- CeHf3O8 (space group P1), hole carriers: HSE06 with spin–orbit coupling Seebeck coefficient at 600 K and a carrier concentration of 1e+18 cm⁻³ 758 uV/K, Seebeck coefficient at 600 K and a carrier concentration of 1e+19 cm⁻³ 560 uV/K, Seebeck coefficient at 600 K and a carrier concentration of 1e+20 cm⁻³ 364 uV/K, Seebeck coefficient at 600 K and a carrier concentration of 1e+21 cm⁻³ 185 uV/K
- LaPdBi (space group F-43m), electron transport: r²SCAN with spin–orbit coupling (remark: The undoped crystal's own electrons and holes change the coefficient by 10 μV/K or more up to 10¹⁹ per cm³ at 300 K, up to 10²⁰ at 600 K and up to 10²⁰ at 900 K, and the second set's often at heavier doping and lower temperature too. Those values, of which some even have their sign reversed, hang on the gap, and on giving electrons and holes the same relaxation time. HSE06 gives these bands a gap of 0.24 eV) Seebeck coefficient at 600 K and a carrier concentration of 1e+18 cm⁻³ 7 uV/K, Seebeck coefficient at 600 K and a carrier concentration of 1e+19 cm⁻³ -83 uV/K, Seebeck coefficient at 600 K and a carrier concentration of 1e+20 cm⁻³ -263 uV/K, Seebeck coefficient at 600 K and a carrier concentration of 1e+21 cm⁻³ -102 uV/K
- KCa4(BO3)3 (space group Ama2), electron transport: r²SCAN with spin–orbit coupling Seebeck coefficient at 600 K and a carrier concentration of 1e+18 cm⁻³ -515 uV/K, Seebeck coefficient at 600 K and a carrier concentration of 1e+19 cm⁻³ -319 uV/K, Seebeck coefficient at 600 K and a carrier concentration of 1e+20 cm⁻³ -147 uV/K, Seebeck coefficient at 600 K and a carrier concentration of 1e+21 cm⁻³ -64 uV/K
- Zr2TiPd4Sb4 (space group I-42m), hole carriers: r²SCAN with spin–orbit coupling (remark: The undoped crystal's own electrons and holes change the coefficient by 10 μV/K or more up to 10¹⁸ per cm³ at 600 K and up to 10¹⁹ at 900 K, and the second set's often at heavier doping and lower temperature too. Those values hang on the gap, and on giving electrons and holes the same relaxation time. HSE06 gives these bands a gap of 0.79 eV) Seebeck coefficient at 600 K and a carrier concentration of 1e+18 cm⁻³ 551 uV/K, Seebeck coefficient at 600 K and a carrier concentration of 1e+19 cm⁻³ 435 uV/K, Seebeck coefficient at 600 K and a carrier concentration of 1e+20 cm⁻³ 245 uV/K, Seebeck coefficient at 600 K and a carrier concentration of 1e+21 cm⁻³ 108 uV/K
- BYNO (space group I4/m), hole carriers: HSE06 with spin–orbit coupling Seebeck coefficient at 600 K and a carrier concentration of 1e+18 cm⁻³ 827 uV/K, Seebeck coefficient at 600 K and a carrier concentration of 1e+19 cm⁻³ 629 uV/K, Seebeck coefficient at 600 K and a carrier concentration of 1e+20 cm⁻³ 431 uV/K, Seebeck coefficient at 600 K and a carrier concentration of 1e+21 cm⁻³ 233 uV/K
- rock-salt potassium hydride, electron transport: r²SCAN with spin–orbit coupling Seebeck coefficient at 600 K and a carrier concentration of 1e+18 cm⁻³ -630 uV/K, Seebeck coefficient at 600 K and a carrier concentration of 1e+19 cm⁻³ -432 uV/K, Seebeck coefficient at 600 K and a carrier concentration of 1e+20 cm⁻³ -239 uV/K, Seebeck coefficient at 600 K and a carrier concentration of 1e+21 cm⁻³ -84 uV/K
- barium orthoborate (space group R-3c), electron transport: r²SCAN with spin–orbit coupling Seebeck coefficient at 600 K and a carrier concentration of 1e+18 cm⁻³ -625 uV/K, Seebeck coefficient at 600 K and a carrier concentration of 1e+19 cm⁻³ -431 uV/K, Seebeck coefficient at 600 K and a carrier concentration of 1e+20 cm⁻³ -265 uV/K, Seebeck coefficient at 600 K and a carrier concentration of 1e+21 cm⁻³ -142 uV/K
- Ba3PtAl10O20 (space group C2/m), hole carriers: HSE06 with spin–orbit coupling Seebeck coefficient at 600 K and a carrier concentration of 1e+18 cm⁻³ 702 uV/K, Seebeck coefficient at 600 K and a carrier concentration of 1e+19 cm⁻³ 503 uV/K, Seebeck coefficient at 600 K and a carrier concentration of 1e+20 cm⁻³ 303 uV/K, Seebeck coefficient at 600 K and a carrier concentration of 1e+21 cm⁻³ 86 uV/K